First-principles data

According to HSE06 with spin–orbit coupling, conduction electrons in Ag2GeHgSSe3 in Cm, #8 has a Seebeck coefficient (1e+18 cm⁻³ doping, 600 K) of -326 uV/K, a Seebeck coefficient (1e+19 cm⁻³ doping, 600 K) of -150 uV/K and a Seebeck coefficient (1e+20 cm⁻³ doping, 600 K) of -51 uV/K.
According to r²SCAN, AgAsO6Te in P-31c, #163 (remark: without LO-TO splitting) has an ω_max(Γ) of 720 cm^-1.
According to r2SCAN and r2SCAN+rVV10, double perovskite BiCl6Cs2Na (remark: has imaginary modes) has a total (electronic + ionic) dielectric constant of 8.7.
At the r²SCAN level, TaW in Imma shows a maximum phonon energy of 25 meV.
According to r²SCAN, BaO3Si in C2/c, #15 (at a temperature of 300 K) has a frequency below which phonons contribute 50% of κ_L in 100 nm grains of 52 cm^-1 and a frequency below which phonons contribute 90% of κ_L in 100 nm grains of 127 cm^-1.
According to r²SCAN, Al4MgS7 in Pmn2_1, #31 has a frequency of the most intense Raman mode of 235 cm^-1, an area fraction of the most intense Raman line in per cent of 26, a scattering efficiency of the strongest Raman line of 220 ×10⁻⁹ per cm per sr, a total Raman efficiency S_tot of 860 ×10⁻⁹ per cm per sr and an average ion-clamped dielectric constant of 4.09.
According to HSE06 with spin–orbit coupling, electrons in NbAs2 in C2/m has a Seebeck coefficient (1e+18 cm⁻³ doping, 600 K) of -19 uV/K, a Seebeck coefficient (1e+19 cm⁻³ doping, 600 K) of -26 uV/K, a Seebeck coefficient (1e+20 cm⁻³ doping, 600 K) of -76 uV/K and a Seebeck coefficient (1e+21 cm⁻³ doping, 600 K) of -48 uV/K.
According to r²SCAN, HgCr2S4 in Fd-3m has a distance between the nearest chromium and sulfur atoms of 2.42 Å and a distance between the nearest mercury and sulfur atoms of 2.51 Å.
According to r2SCAN+U, AlO6SbV in P4_2nm, #102 (at a temperature of 600 K) has an a-axis κ_ph within one 100 nm crystallite of 6.2 W/(m·K), a b-axis lattice thermal conductivity of a single 100 nm grain of 6.2 W/(m·K) and a c-axis κ_ph within one 100 nm crystallite of 6.7 W/(m·K).
At the r²SCAN level, Mo9Se11 in P6_3/m, #176 (at a temperature of 600 K) shows a percentage ratio of third-order to harmonic forces under classical thermal sampling of 24, a percent 4-phonon contribution to τ⁻¹ of heat-carrying phonons of 5 and a percentage of lattice thermal conductivity from wave-like tunnelling of 16.
According to r²SCAN, TaO(PO4) in P4/n (at 300 K) has an a-axis κ_ph within one 100 nm crystallite of 8.0 W/(m·K), a b-axis lattice thermal conductivity of a single 100 nm grain of 8.0 W/(m·K) and a c-axis κ_ph within one 100 nm crystallite of 6.5 W/(m·K).
At the r²SCAN level, Fe3Sb2Ti2 in R3m, #160 shows a DOS-weighted average phonon frequency ω_av of 202 cm^-1, a Debye temp. (from avg. phonon frequency) of 388 K, a width of the largest phonon bandgap of 0 cm^-1, an energy of zero-point lattice vibrations of 37.6 meV/atom and a specific heat capacity at constant volume c_V (T = 298 K) of 0.317 J/g·K.
At the r2SCAN with spin–orbit coupling level, DyLi3Sb2 in P-3m1, #164 (remark: The undoped crystal's own electrons and holes change the coefficient by 10 μV/K or more up to 10¹⁹ per cm³ at 300 K, up to 10²⁰ at 600 K and up to 10²⁰ at 900 K, and the second set's often at heavier doping and lower temperature too. Those values, of which some even have their sign reversed, hang on the overlap, and on giving electrons and holes the same relaxation time. r2SCAN can close a real gap. In the DFT code and without spin-orbit coupling, HSE06 gives these bands a gap of 0.12 eV) shows an intrinsic charge-carrier density (n_i, 300 K) of 2.3e+19 per cm³, an intrinsic charge-carrier density (n_i, 600 K) of 4.1e+19 per cm³ and an intrinsic charge-carrier density (n_i, 900 K) of 6.9e+19 per cm³.
According to PBEsol with spin–orbit coupling, BiPtSe in P2_13, #198 has a ħω_ph at 50% of cumulative ρ(77 K) of 8.0 meV.
According to r²SCAN, Cu2SeSiTe2 in Cmc2_1, #36 has a root-mean-square displacement of copper atoms along a at 298 K of 0.127 Å, an rms vibrational amplitude of Cu in the b direction at 298 K of 0.127 Å, a root mean square atomic displacement (Cu, ∥ c, 298 K) of 0.122 Å, a root-mean-square displacement of silicon atoms along a at 298 K of 0.095 Å, an rms vibrational amplitude of Si in the b direction at 298 K of 0.097 Å and a root mean square atomic displacement (Si, ∥ c, 298 K) of 0.098 Å.
At the r2SCAN with spin–orbit coupling level, Li2S3Sn in C2/c, #15 shows an intrinsic σ/τ at 900 K of 0.00019 ×10¹⁸ per Ω m s.